First-principles data

With PBEsol, we obtain for InAl3O6 (R3) (-2% biaxial strain in the (0001) plane) an energy relative to the unstrained cell of 12.66 meV/atom and a mean in-plane stress, positive in tension of -10.63 GPa. With GFN1-xTB (tight binding), we obtain for O2Ti (P3_221, No. 154) (+2.4% biaxial strain in the (0001) plane, other dimensions held) an energy relative to the unstrained cell of 7.222 meV/atom and a mean in-plane stress, positive in tension of 2.739 GPa. With SevenNet-0 (machine-learned potential), we obtain for GeSi2 (C2/m, No. 12) (-1.5% biaxial strain in the (001) plane) an energy relative to the unstrained cell of 4.399 meV/atom and a mean in-plane stress, positive in tension of -2.223 GPa. Calculations on monoclinic HNaO (P2_1/m, No. 11) (-3% uniaxial strain along [100], other dimensions held) with PET-OMat-S (machine-learned potential) yield an energy relative to the unstrained cell of 2.813 meV/atom and a uniaxial stress, positive in tension of -2.776 GPa. Calculations on paraelectric LiNbO3 (+3% biaxial strain in the (0001) plane) with r²SCAN yield an energy relative to the unstrained cell of 16.07 meV/atom and a mean in-plane stress, positive in tension of 7.963 GPa. With PET-OMat-S (machine-learned potential), we obtain for MnP-type PdSn (+1% biaxial strain in the (100) plane) an energy relative to the unstrained cell of 0.627 meV/atom and a mean in-plane stress, positive in tension of 0.471 GPa. With EAM (force field), we obtain for CoFeNiPt (Pmmm, No. 47) (+2% biaxial strain in the (001) plane, other dimensions held) an energy relative to the unstrained cell of 10.63 meV/atom and a mean in-plane stress, positive in tension of 6.935 GPa. With GFN1-xTB (tight binding), we obtain for wurtzite AlAs (P63mc) (+3% biaxial strain in the (0001) plane, other dimensions held) an energy relative to the unstrained cell of 17.84 meV/atom and a mean in-plane stress, positive in tension of 4.059 GPa. Calculations on MgO2Zn (R-3m, No. 166) (-1.5% uniaxial strain along [11-20]) with PBEsol+D3 yield an energy relative to the unstrained cell of 2.060 meV/atom and a uniaxial stress, positive in tension of -4.538 GPa. Calculations on zinc-blende GaN (F-43m, No. 216) (+3% biaxial strain in the (001) plane) with GFN1-xTB (tight binding) yield an energy relative to the unstrained cell of 10.41 meV/atom and a mean in-plane stress, positive in tension of 4.192 GPa. Calculations on LaLuAl2O6 (I-42m) (+1% biaxial strain in the (001) plane) with MACE-MPA-0 (machine-learned potential) yield an energy relative to the unstrained cell of 1.974 meV/atom and a mean in-plane stress, positive in tension of 2.926 GPa. With GFN1-xTB (tight binding), we obtain for AlGa2P3 (C222, No. 21) (+1.5% biaxial strain in the (010) plane) an energy relative to the unstrained cell of 3.111 meV/atom and a mean in-plane stress, positive in tension of 1.491 GPa. With PBE+D3(BJ), we obtain for 1T-HfS2 (P-3m1) (+2.25% shear strain between [1-100] and [11-20]) an energy relative to the unstrained cell of 2.042 meV/atom and a shear stress of 1.349 GPa. With PET-MAD-S 1.6 (machine-learned potential), we obtain for Nb3TiN4 (P-6m2) (-3% biaxial strain in the (0001) plane, other dimensions held) an energy relative to the unstrained cell of 38.30 meV/atom and a mean in-plane stress, positive in tension of -20.45 GPa. Calculations on Fe2Co3Ni3 (P4mm) (+1% uniaxial strain along [001], other dimensions held) with MACE-MPA-0 (machine-learned potential) yield an energy relative to the unstrained cell of 0.849 meV/atom and a uniaxial stress, positive in tension of 2.419 GPa. With SevenNet-0 (machine-learned potential), we obtain for Nb3Si (I-4) (-2.25% biaxial strain in the (001) plane, other dimensions held) an energy relative to the unstrained cell of 22.52 meV/atom and a mean in-plane stress, positive in tension of -9.780 GPa.